Calculated properties

[G0W0@ωB97X-D3(BJ)//ωB97X-D3(BJ)] gaseous PH(OMe), name: hydrido(methoxo)phosphorus (remark: not checked against measurements): binding energy of occupied level 1, counted from the highest, with levels of like energy grouped = 8.3 eV, binding energy of occupied level 2, counted from the highest, with levels of like energy grouped = 10.4 eV, binding energy of occupied level 3, counted from the highest, with levels of like energy grouped = 10.9 eV, binding energy of occupied level 4, counted from the highest, with levels of like energy grouped = 11.8 eV, binding energy of occupied level 5, counted from the highest, with levels of like energy grouped = 12.6 eV, binding energy of occupied level 6, counted from the highest, with levels of like energy grouped = 13.3 eV
[G0W0@ωB97X-D3(BJ)//ωB97X-D3(BJ)] gaseous YHCl2, name: dichlorohydridoyttrium (remark: not checked against measurements): binding energy of occupied level 1, counted from the highest, with levels of like energy grouped = 10.2 eV, binding energy of occupied level 2, counted from the highest, with levels of like energy grouped = 11.8 eV, binding energy of occupied level 3, counted from the highest, with levels of like energy grouped = 12.0 eV, binding energy of occupied level 4, counted from the highest, with levels of like energy grouped = 12.3 eV, binding energy of occupied level 5, counted from the highest, with levels of like energy grouped = 12.9 eV, binding energy of occupied level 6, counted from the highest, with levels of like energy grouped = 24.1 eV
[G0W0@ωB97X-D3(BJ)//ωB97X-D3(BJ)] gaseous InF3(SMe2), name: (dimethyl sulfide)trifluoroindium: binding energy of occupied level 1, counted from the highest, with levels of like energy grouped = 11.2 eV
[G0W0@ωB97X-D3(BJ)//ωB97X-D3(BJ)] gaseous IrO(OH)2, name: dihydroxooxoiridium (remark: not checked against measurements): binding energy of occupied level 1, counted from the highest, with levels of like energy grouped = 9.4 eV, binding energy of occupied level 2, counted from the highest, with levels of like energy grouped = 9.7 eV, binding energy of occupied level 3, counted from the highest, with levels of like energy grouped = 9.9 eV, binding energy of occupied level 4, counted from the highest, with levels of like energy grouped = 10.0 eV, binding energy of occupied level 5, counted from the highest, with levels of like energy grouped = 10.3 eV, binding energy of occupied level 6, counted from the highest, with levels of like energy grouped = 12.3 eV
[G0W0@ωB97X-D3(BJ)//ωB97X-D3(BJ)] gaseous PH2(OEt), name: ethoxyphosphine: binding energy of occupied level 1, counted from the highest, with levels of like energy grouped = 10.0 eV, binding energy of occupied level 2, counted from the highest, with levels of like energy grouped = 11.0 eV, binding energy of occupied level 3, counted from the highest, with levels of like energy grouped = 12.2 eV, binding energy of occupied level 4, counted from the highest, with levels of like energy grouped = 13.1 eV, binding energy of occupied level 5, counted from the highest, with levels of like energy grouped = 14.1 eV, binding energy of occupied level 6, counted from the highest, with levels of like energy grouped = 14.4 eV
[G0W0@ωB97X-D3(BJ)//ωB97X-D3(BJ)] gaseous SnH3(SiMe3), name: trihydrido(trimethylsilyl)tin: binding energy of occupied level 1, counted from the highest, with levels of like energy grouped = 9.4 eV